Computed values

r²SCAN-D4/SMD//B3LYP-D4 with no outer waters gives the aqueous conversion of [Fe(OH)3(H2O)3] (distorted octahedral, sextet) to [Fe(OH)3(H2O)] (tetrahedral, sextet) (balanced by liquid water) (remark: not checked against measurements) a standard Gibbs energy difference (products − reactants) at 25 °C of -15.5 kJ mol⁻¹. r²SCAN + T-matrix and Boltzmann transport gives B replacing N in gallium nitride (GaN) (RTA at 300 K, 1×10²⁰ cm⁻³ defects in the +4 charge state, B displaced on relaxation into an interstitial–vacancy-like pair, without phonon–carrier scattering) (remark: this method missed its lab check on dopants that give free carriers; the defect's scattering is probably a little low; rough, as a distortion around the defect is nearly unstable) a cut-off frequency below which phonon modes account for 50% of the lattice heat conduction of 1.3 THz and a phonon MFP at 50% thermal conductivity accumulation of 1400 nm. transition-state theory on optB88-vdW//r²SCAN+rVV10 predicts that the reaction C-H* + RuO4 → C-(RuO4·H)* at a full inhibitor layer of butylphosphonic acid (bound by BuPO3H2 + OH* → PC4H10O3* + H2O; 0.7 per nm²) on methylated a-SiO₂ (SiOCH model) with 2.8 Si-CH₃ and 1.4 OH per nm² (A = 1.45 nm², P = 10 Pa) (remark: not checked against measurements; one patch of a glass that a learned potential made; the slab may have a lower form; with estimated vibrations) has a log10[k(250 °C)/s⁻¹] for the adsorbed precursor state reacting of 0.9. r²SCAN gives Cl interstitial in amorphous In₂O₃ (charge -1, as a chloride ion, with Cl bonded to In at 2.67 Å, In at 2.72 Å, In at 2.89 Å, In at 2.96 Å) (remark: a learned potential made the glass) a highest harmonic vibrational frequency of the defect atoms (host fixed) of 257 cm^-1 and a Bader charge on that Cl atom of -0.70 e. GGA-PBEsol predicts that nonstoichiometric perovskite BaTiO₃ missing 1 Ti and 2 O per 8-formula-unit supercell (T = 0 K, single domain, strain fixed at the zero-stress geometry, most favorable configuration found, SG Cm, pseudocubic a ≤ b ≤ c) (remark: the same calculation in r2SCAN+rVV10 missed its lab check; the cell is polar, so this may be a frozen ferroelectric's response) has a smallest principal static dielectric constant ε_s,min of 38.8, an intermediate principal static dielectric constant of 74.1 and a largest principal static dielectric constant of 102. ωB97M-V//PBE0-D3(BJ) predicts that gaseous Pt(C5Me5)Me3 has a ground-state spin multiplicity of 1. r²SCAN+SOC gives B2 HfRu (cell and coordinates from the r²SCAN meta-GGA) a v_F (Fermi-surface average) of 8.02 ×10⁵ m/s. r²SCAN+rVV10 predicts that an adatom of Sc on free-standing monolayer h-BN (remark: the electrons may not be bound; the conduction band edge is a weakly bound state; such values missed their lab check) has a (0/1-) acceptor level below the conduction band of 0.29 eV. ωB97M-V/SMD//B3LYP-D4 gives the aqueous cleavage of the B-N bond of B(NH2)(OH)-NHB(NH2)2 (a cluster model of boron nitride) by HF2⁻ (3 further explicit waters, etchant at 1 mol/L, associative path) (remark: this method missed its lab check) an electronic energy of the reactant complex relative to the isolated reactants of -48.2 kJ mol⁻¹, an electronic energy of the B–F bond-forming first transition state with respect to the separated reactants of -24.8 kJ mol⁻¹, an electronic energy ΔE of the first intermediate (an adduct) with the separated reactants as zero of -86.1 kJ mol⁻¹, an E_el(TS2, H transfer) − E_el(separated reactants) of -22.3 kJ mol⁻¹, an electronic energy of the adduct intermediate IM2 with respect to the separated reactants of -27.0 kJ mol⁻¹ and a ΔE(TS3, H transfer) relative to isolated reactants of -27.4 kJ mol⁻¹. HSE06 on r²SCAN geometries gives a Ga atom (neighbours O at 1.84, 1.87, 1.90 and 1.98 Å; nearest metal In at 2.96 Å; 4.84 Å from the defect) at an O vacancy holding one H (charge 0; as H on metal; the missing O was bonded to 3 Ga; nearest metals Ga at 1.6 Å, Ga at 1.9 Å, Ga at 2.3 Å, Ga at 3.4 Å and Ga at 3.6 Å) in In-Ga-O in the amorphous phase (In:Ga at. ratio 1:5) (remark: not checked against measurements; a learned potential made the glass; this method's Ga and In couplings were 30 to 70% too small in two measured radicals; the isotropic part lacks core polarization; this form is never the stable one in HSE06) a ⁶⁹Ga isotropic HFC constant of 85.0 MHz, a principal hyperfine parameter A_ii(⁶⁹Ga), smallest by absolute value of 78.0 MHz, a ⁶⁹Ga HFC tensor principal value of intermediate magnitude of 78.0 MHz and a largest-magnitude principal value of the ⁶⁹Ga hyperfine tensor of 100 MHz. ωB97M-V//ωB97X-D3(BJ) predicts that the gas-phase dissociation (CF3CO)2O⁺ → CF3C(O)OCO⁺ (as loosely held pieces) + CF3 (parent molecule: trifluoroacetic anhydride) (remark: not checked against measurements) has an energy of dissociation at 0 K of -0.03 eV. HSE06 on r²SCAN geometries gives an In atom (bonded to 6 O; 3.24 Å from the defect) at interstitial H (charge -1; as H on metal; nearest metals In at 1.8 Å, Ga at 2.7 Å, Zn at 2.9 Å, Ga at 2.9 Å and In at 2.9 Å) in melt-quenched amorphous InGaZnO₄ (quench rate 3 K/ps) (remark: such values missed their lab check, which had only other elements; a learned potential made the glass; usually not the lowest form at this charge; includes a lasting rearrangement of the glass) a ¹¹⁵In NQCC (C_Q) of 228 MHz. CCSD(T)//ωB97X-D3(BJ) gives the gas-phase dissociative ionization e⁻ + AlH2(NEtMe2) → AlH2 + NEtMe2⁺ + 2 e⁻ (remark: not checked against measurements) a thermochemical reaction threshold ΔE(0 K) of 8.91 eV. B3LYP-D4/C-PCM predicts that the intermediate that forms as the OH⁻ ion splits the Ga–P bond of an aqueous Ga(OH)₂(H₂O)-PH₂ cluster used to model GaP (3 further explicit waters, etchant at 1 mol/L, hydrolysis; at this point: with the bond broken and no new group other than water on the metal) has a Ga–P_LG distance (LG: leaving group) of 4.095 angstrom. r²SCAN+rVV10 predicts that the reaction Si-H* + MoO2Cl2 → Si-Cl* + MoHO2Cl on Si(100)-2×1:H, with a single H on every dimer atom (1.18 nm² of surface per supercell) has a d_TS(Si–Cl) of the bond formed in the reaction of 2.41 angstrom, a d_TS(Mo–H) of the bond formed in the reaction of 1.82 angstrom, a d_TS(Si–H) of the bond cleaved in the reaction of 1.78 angstrom, a d_TS(Mo–Cl) of the bond cleaved in the reaction of 2.48 angstrom, a lower limit on the imaginary-mode wavenumber at the TS of 69 cm^-1 and a zero-point energy correction to the transition-state energy relative to the separated reactants of -0.01 eV. r²SCAN+rVV10 predicts that one triplet O2 molecule in non-crystalline SiCN hydrogenated to 39 at.% H (cell formula Si₃₆N₂₂C₂₈H₅₄) (bottleneck in one cell, ring of 12 Si + 5 C + 7 N, center 1.47 Å from the closest atom of the pristine glass, closest contact d(O–H) = 2.00 Å) (remark: the glass is a bond-switching model; the search can miss sites where the gas takes an electron or reacts) has a length of the diffusive jump over the energy barrier of 7.2 angstrom, a net displacement of the most displaced host atom in the barrier-crossing event of 0.1 angstrom, a single-hop migration barrier from the shallower site (coarser settings) of 1.26 eV and an E_m of that single hop from its lower-energy site (coarser settings) of 1.35 eV. RPBE//rev-vdW-DF2 gives the elementary step *Al(acac)I → *AlI + *acac over Al/Rh-terminated RhAl(110) (acac: acetylacetonate) (remark: this method puts whole depositions too far uphill; a pose with a barely broken bond is lower) an energy change of the surface reaction, each species adsorbed on its own of 1.57 eV. r²SCAN predicts that a B interstitial defect in 4H-silicon carbide (in the lowest-lying minimum on its diffusion path) (remark: a rival form or path lies close; not checked against measurements) has an algebraically smallest eigenvalue of P_ij, the elastic dipole tensor, in the +3 charge state with E_F at the valence-band edge (positive if the crystal expands) of -6.5 eV, an intermediate principal value of the elastic dipole tensor (positive = expansive) for charge state +3, Fermi level at the VBM of 7.3 eV and a largest principal value of the elastic dipole tensor in charge state +3 with the Fermi level at the VBM (positive for lattice expansion) of 7.3 eV. transition-state theory on optB88-vdW//r²SCAN+rVV10 (no better than guessing on published processes) gives the initial uptake of tricarbonyl(trimethylenemethane)ruthenium after the inhibitor acetic acid (100 Pa; a layer with a one-molecule gap in each cell wherever it stays) on amorphous MoO₃ (a proxy for native Mo oxide) versus amorphous SiO₂ at OH coverages of 4.1 and 4.1 nm⁻² respectively (precursor partial pressure 10 Pa) (remark: r2SCAN+rVV10 missed its lab check on sticking probabilities; first steps on ideal surfaces, not a film's selectivity; one patch of a glass that a learned potential made; the reference surface relaxed to a lower form; the slab has a lower form; this approach missed its lab check on selectivity; uptake on oxidised Mo is rough) a log10 of the uptake rate ratio, surface-oxidized Mo versus SiO₂, 150 °C of 2.5. r²SCAN+rVV10 predicts that SiMe3(NEt2) adsorbed on β-Si3N4(0001) with 6.0 NH2 and 6.0 NH per nm² (molecularly adsorbed at 0.67 per nm²) has an E_def,surf of 0.01 eV, an E_def(adsorbate) of 0.01 eV, an interaction energy between the deformed adsorbate and the deformed surface of -0.65 eV and a change in nonlocal dispersion energy on adsorption of -0.43 eV. BEEF-vdW on rescaled rev-vdW-DF2 geometries predicts that Sn in place of one Ir atom 0.6 Å below the Si-terminated IrSi(011) surface (axes b < a < c, Sn relaxes off the site) (remark: the same calculation in rev-vdW-DF2 missed its lab check on pure metals; metastable, as the impurity lies lower away from the site; reference state: a whole plane shifted sideways, so it may depend on the slab's size; reference state: metastable, as a structure with a displaced host atom lies lower) has an E_seg (vs. equivalent site 3.5 Å deep, negative when this site is preferred) of -1.85 eV. DD-PBE0 on HSE06 geometries gives Al replacing La in A-lanthana (charge -1, spin 1/2, about Cs symmetry, nucleus: La with 7 O at 2.41 to 2.94 Å, with the most spin, mean of 2 alike) (remark: hardly checked against measurements for such a metal; the cell is far too small for this state; the orbital term is left out, and may be large; the isotropic part lacks core polarization) a ¹³⁹La isotropic hyperfine coupling constant of 19.3 MHz and a lanthanum-139 axial hyperfine parameter b (with A∥ = a + 2b) of 9.08 MHz. HSE06 on r²SCAN geometries gives an In atom (bonded to 5 O at 2.04 to 2.28 Å) in non-crystalline In–Ga–Zn oxide with [In]:[Ga]:[Zn] = 2:2:1 (quenched sample no. 2, free of defects) (remark: such values missed their lab check, which had only other elements; a learned potential made the glass) a ¹¹⁵In NQCC (C_Q) of -169 MHz. B2GP-PLYP-D3(BJ)//ωB97X-D3(BJ) predicts that the gas-phase dissociative ionization e⁻ + SnHEt → SnH⁺ + C2H5 + 2 e⁻ (remark: not checked against measurements) has a thermochemical reaction threshold ΔE(0 K) of 9.36 eV.